First-principles data

fcc Cu(110) on β-KBiS₂(10-14); r²SCAN+rVV10 (remark: this method failed a lab check: work of separation); work of separation per unit area: 1.17 J/m2
rhombohedral KLaTe₂(10-14) on cubic InSb(110); r²SCAN+rVV10; work of separation per unit area: 0.424 J/m2; shortest nearest-neighbor distance across the interface: 3.01 Å; interface dipole: -0.720 eV
L12 VRh₃(110) on orthorhombic LaGaO₃(001); r²SCAN+rVV10 (remark: this method failed a lab check: work of separation); work of separation per unit area: 2.56 J/m2
cubic SrF₂(111) on monoclinic SrAl₄O₇(100); r²SCAN+rVV10; work of separation per unit area: 0.795 J/m2; shortest nearest-neighbor distance across the interface: 1.80 Å; interface dipole: -0.140 eV